Computed values

Compound & Space group & Case & Theory & Remark & Result \\
\hline
NH$_{2}$/t-MoSi$_{2}$(112), Si-terminated surface & - & 1.24 nm² cell & rev-vdW-DF2 & the surface itself rearranges; at best metastable in rev-vdW-DF2 & surface work function at 16.9 adsorbates/nm² 2.26 eV; mean net charge per adsorbate from Bader analysis, coverage 16.9 per nm² -0.78 e; surface work function at 17.7 adsorbates/nm² 1.99 eV; mean net charge per adsorbate from Bader analysis, coverage 17.7 per nm² -0.79 e \\
adsorbed layer of CH on Si-terminated C54-TiSi$_{2}$(111) & - & 1.36 nm² cell & rev-vdW-DF2 & the surface itself rearranges & surface work function at 5.1 adsorbates/nm² 4.23 eV; mean net charge per adsorbate from Bader analysis, coverage 5.1 per nm² -1.77 e; surface work function at 8.8 adsorbates/nm² 3.92 eV; mean net charge per adsorbate from Bader analysis, coverage 8.8 per nm² -1.82 e; surface work function at 11.0 adsorbates/nm² 4.09 eV; mean net charge per adsorbate from Bader analysis, coverage 11.0 per nm² -1.76 e \\
P adatom layer on the (111) face of nickel & - & 0.85 nm² cell & rev-vdW-DF2 & - & surface work function at 9.4 adsorbates/nm² 5.27 eV; mean net charge per adsorbate from Bader analysis, coverage 9.4 per nm² 0.00 e; surface work function at 11.8 adsorbates/nm² 5.21 eV; mean net charge per adsorbate from Bader analysis, coverage 11.8 per nm² -0.01 e; surface work function at 14.2 adsorbates/nm² 5.00 eV; mean net charge per adsorbate from Bader analysis, coverage 14.2 per nm² -0.04 e \\
CH$_{3}$O on IrAl(110) with mixed Al/Ir termination & - & 1.02 nm² cell & rev-vdW-DF2 & the surface itself rearranges; at best metastable in rev-vdW-DF2; may be far too high, as forms that rebuild the surface were set aside & surface work function at 12.7 adsorbates/nm² 3.76 eV; mean net charge per adsorbate from Bader analysis, coverage 12.7 per nm² -0.79 e \\
coherent epitaxial Nb layer on a one-monolayer-thick MoS$_{2}$ sheet & - & 2 monolayers & r²SCAN+rVV10 & - & work function 4.21 eV; shortest bond from the contact layer to a substrate S atom 2.50 Å; average Bader charge of the first-layer atoms 0.60 e; magnitude of the Hirshfeld spin moment per top-layer atom 0.49 μB; E$_{d}$ − E$_{F}$ of the surface layer 0.85 eV \\
single Cs atom on suspended graphene with a hexavacancy (one C6 ring missing) whose 6 rim atoms are each saturated with one H & - & where it lands, in a periodic sheet of 72 atoms & r²SCAN+rVV10 & - & adatom-side work function 2.20 eV \\
TiSi & Pnma & free-standing 0.56 nm diameter [010] nanowire, 6 atoms per repeat, as Ti3Si3 & r2SCAN & this method missed its lab check on elements' work functions; magnetic here, unlike the bulk, perhaps spuriously & work function 3.87 eV \\
Al(110) + 13.3 N/nm² (adsorbed on the bare surface) & - & 0.90 nm² cell & r²SCAN+rVV10 & a rebuilt layer, which a real surface needn't reach; this method missed its lab check on level shifts & work function 3.25 eV; work function change relative to the unmodified surface -0.93 eV \\
pseudomorphic Zn on Zr(0001) & - & 3 monolayers & r²SCAN+rVV10 & the slab's magnetism may be an artefact & work function 3.90 eV; shortest bond from the contact layer to a substrate Zr atom 2.91 Å; magnitude of the Hirshfeld spin moment per top-layer atom 0.00 μB \\
platinum silicide & Pnma & unsupported 0.56-nm-thick nanosheet with (100) faces, made, 8 atomic layers, both faces Si-terminated and cut 0.96 Å above the next Pt layer & PBEsol on rescaled r²SCAN geometries & this method missed its lab check on elements' work functions & work function 5.14 eV \\
PF$_{3}$ on CoSi$_{2}$(110) with mixed Co/Si termination & - & 1.21 nm² cell & rev-vdW-DF2 & - & surface work function at 0.8 adsorbates/nm² 5.26 eV; mean net charge per adsorbate from Bader analysis, coverage 0.8 per nm² -0.07 e; surface work function at 1.6 adsorbates/nm² 5.40 eV; mean net charge per adsorbate from Bader analysis, coverage 1.6 per nm² -0.06 e; surface work function at 2.5 adsorbates/nm² 5.49 eV; mean net charge per adsorbate from Bader analysis, coverage 2.5 per nm² -0.06 e \\
adlayer of RhCp on Rh(111) & - & 1.57 nm² cell & rev-vdW-DF2 & - & surface work function at 0.6 adsorbates/nm² 4.70 eV; mean net charge per adsorbate from Bader analysis, coverage 0.6 per nm² 0.28 e; surface work function at 1.9 adsorbates/nm² 3.92 eV; mean net charge per adsorbate from Bader analysis, coverage 1.9 per nm² 0.15 e; surface work function at 2.5 adsorbates/nm² 3.83 eV; mean net charge per adsorbate from Bader analysis, coverage 2.5 per nm² 0.12 e \\
Cu(110) + 2.8 I/nm² (adsorbed on the bare surface) & - & 0.72 nm² cell & r²SCAN+rVV10 & this method missed its lab check on level shifts & work function 4.47 eV; work function change relative to the unmodified surface -0.07 eV \\
elemental silver & Fm$\bar{3}$m & isolated [110] nanowire with a diameter of 1.51 nm, made, 30 atoms per repeat & PBEsol on rescaled r²SCAN geometries & this method missed its lab check on elements' work functions & work function 4.45 eV \\
an adlayer of CH2CHCH2 on Ir(211) & - & 1.09 nm² cell & rev-vdW-DF2 & - & surface work function at 0.9 adsorbates/nm² 4.86 eV; mean net charge per adsorbate from Bader analysis, coverage 0.9 per nm² -0.07 e; surface work function at 1.8 adsorbates/nm² 4.35 eV; mean net charge per adsorbate from Bader analysis, coverage 1.8 per nm² -0.11 e; surface work function at 2.7 adsorbates/nm² 4.35 eV; mean net charge per adsorbate from Bader analysis, coverage 2.7 per nm² -0.16 e \\
one Al adatom on unsupported graphene with a divacancy whose 4 edge carbons are replaced in alternation by N and O & - & where it lands, in a periodic sheet of 70 atoms & r²SCAN+rVV10 & - & adatom-side work function 3.96 eV \\
clean ruthenium (0001) surface & - & inhibitor layer of acetylacetone (enol) (bound by Hacac → C5H7O2* + ½ H2), 1.57 nm² cell, 0.6 molecules per nm² & r²SCAN+rVV10 & - & work function 4.50 eV \\
adlayer of CoCp on Co/Si-terminated CoSi(100) & - & 1.56 nm² cell & rev-vdW-DF2 & - & surface work function at 3.2 adsorbates/nm² 4.00 eV; mean net charge per adsorbate from Bader analysis, coverage 3.2 per nm² -0.29 e; surface work function at 3.8 adsorbates/nm² 3.92 eV; mean net charge per adsorbate from Bader analysis, coverage 3.8 per nm² -0.31 e \\
CH$_{3}$O on NiSi(111) with mixed Ni/Si termination & - & 1.16 nm² cell & rev-vdW-DF2 & the surface itself rearranges; at best metastable in rev-vdW-DF2; may be far too high, as forms that rebuild the surface were set aside & surface work function at 12.1 adsorbates/nm² 2.71 eV; mean net charge per adsorbate from Bader analysis, coverage 12.1 per nm² -0.83 e \\
N adsorbed on clean RuAl(110), coverage 12.0 nm⁻² & - & 1.00 nm² cell & r²SCAN+rVV10 & a rebuilt layer, which a real surface needn't reach; r2SCAN+rVV10's magnetism here may be an artefact; this method missed its lab check on level shifts & work function 4.80 eV; work function change relative to the unmodified surface -0.03 eV \\
tantalum mononitride & P$\bar{6}$m2 & unsupported 1.3-nm-thick nanosheet with (0001) faces, made, 9 atomic layers, both faces Ta-terminated & PBEsol on rescaled r²SCAN geometries & this method missed its lab check on elements' work functions & work function 5.16 eV \\
initially bare NiAl(110), after adsorbing 1.1 F per nm² & - & 0.92 nm² cell & r²SCAN+rVV10 & this method missed its lab check on level shifts & work function 5.35 eV; work function change relative to the unmodified surface 0.48 eV \\
rhodium aluminide & Pm$\bar{3}$m & isolated [110] nanowire with a diameter of 0.57 nm, made, 8 atoms per repeat, as Al4Rh4 & PBEsol on rescaled r²SCAN geometries & this method missed its lab check on elements' work functions & work function 4.35 eV \\
an adlayer of cod on Si-terminated IrSi(011) (axes b < a < c) & - & 1.57 nm² cell, cod: 1,5-cyclooctadiene & rev-vdW-DF2 & - & surface work function at 0.6 adsorbates/nm² 4.47 eV; mean net charge per adsorbate from Bader analysis, coverage 0.6 per nm² -1.29 e; surface work function at 1.3 adsorbates/nm² 4.15 eV; mean net charge per adsorbate from Bader analysis, coverage 1.3 per nm² -1.34 e; surface work function at 1.9 adsorbates/nm² 4.16 eV; mean net charge per adsorbate from Bader analysis, coverage 1.9 per nm² -1.29 e \\